cubic CrSc2H6 in Fm-3m, vanadium incorporated on the Cr sublattice, site fraction 1/4
functional: DFT (PBEsol)
net μ_spin per cell: 1 μB
largest atomic spin magnetic moment: 0.446 μB

hexagonal Rh3Ti5 in P6_3/mcm, Mo incorporated on the Ti sublattice (Mo_Ti) (8-fold site), site fraction 1/20
functional: rev-vdW-DF2
remark: doubtful: it includes the strain energy of another functional's geometry
substitution energy: 0.77 eV

hexagonal PdNi3Co12 in P-6m2
functional: EAM (force field)
GH: 64.24 GPa
Young's modulus E in the Hill approximation: 172.5 GPa
elastic stiffness c11: 266.5 GPa
elastic stiffness c12: 156.0 GPa
elastic stiffness c13: 118.2 GPa
elastic stiffness c33: 326.9 GPa

IrAg2Zn5 in C2/m, neutral Ir vacancy, 32-atom cell
functional: r2SCAN+SOC
density of states N(E) averaged over approximately EF ± 0.4 eV: 0.280 states/eV per atom

monoclinic Au5Ca4Si3 in Cm, neutral vacant Ca site (Va_Ca) (next to 6 Au, 4 Ca and 6 Si), supercell of 36 atoms
functional: hybrid DFT (HSE06)
density of states N(E) averaged over approximately EF ± 0.4 eV: 0.273 states/eV per atom

trigonal CdPb5Se3Te3 in P3m1, neutral vacant Te site (Va_Te) (site 3 of 3), supercell of 36 atoms
functional: r2SCAN+rVV10
calculated widest gap in the density of states around EF: 0.463 eV
calculated E_LUMO − E_HOMO: 0.463 eV

RbCu4Se3 in P4/mmm, Zn substituting for Cu, 1 in 16
functional: DFT (PBEsol)
substitution energy: -0.57 eV

orthorhombic AlSc6Mg5 in Cmmm, Sn incorporated on the Mg sublattice (Sn_Mg) (next to 6 Mg and 8 Sc), site fraction 1/15
functional: hybrid DFT (HSE06)
density of states N(E) averaged over approximately EF ± 0.4 eV: 0.657 states/eV per atom